TiGeSi₂N₄O₂ (space group P1) | DFT (PBE) | vt (polycrystal): 4.279 km s⁻¹ | Debye temperature derived from elastic moduli: 590.4 K
ordered Cd₀.₈Hg₀.₂Te₀.₂Se₀.₈ (space group Cm) | PET-OMat-S+D3(BJ) (machine-learned potential) | vt (polycrystal): 1.472 km s⁻¹ | Debye temperature derived from elastic moduli: 159.1 K
Ba₄ZrPb₃O₁₂ (space group Im3̄m) | SevenNet-0 (machine-learned potential) | vt (polycrystal): 2.928 km s⁻¹ | Debye temperature derived from elastic moduli: 382.2 K
ordered Na₀.₇₅Li₀.₂₅H₂OCl (space group C2/m) | DFT (PBE) | vt (polycrystal): 2.534 km s⁻¹ | Debye temperature derived from elastic moduli: 349.9 K
ordered Sc₀.₅Ga₀.₅YN₂ (space group Pm) | DFT (PBEsol) | vt (polycrystal): 2.863 km s⁻¹ | Debye temperature derived from elastic moduli: 389.3 K